Calculated properties

W3In2O12 (No. 60), neutral vacancy on the O sublattice (V_O)
functional: r2SCAN
total magnetic moment change ΔM upon vacancy formation: 0.00 Bohr magnetons

Os3Re (No. 194), neutral vacancy on the Os sublattice (V_Os)
functional: r2SCAN
total magnetic moment change ΔM upon vacancy formation: 0.00 Bohr magnetons

ZnAg2SiO4 (No. 7), neutral vacancy on the O sublattice (V_O)
functional: r2SCAN
total magnetic moment change ΔM upon vacancy formation: 0.00 Bohr magnetons

Pb3ZrTi2O9 (Pmm2), neutral Pb vacancy
functional: r2SCAN
total magnetic moment change ΔM upon vacancy formation: 0.00 Bohr magnetons